DFT results

Within SevenNet-0 (machine-learned potential), Hf2Ba2O5S [I4/mmm, #139] (uniaxial strain ε = -2.25% along [110]) is found to have an atomic volume of 16.3 Å^3/atom.
Sn2InCu3Ag2 [Pm, #6] (at p = 1.5 GPa) was studied in PET-OMAD-S (machine-learned potential), where its atomic volume equals 17.2 Å^3/atom.
α-PtO2 [P-3m1, #164] (+2.4% (0001) biaxial strain) was studied in PBE+D3(BJ), where its atomic volume equals 12.1 Å^3/atom.
Within PBE, Gd2MnAlO6 [R-3] (at 16 GPa) is found to have an atomic volume of 10.3 Å^3/atom.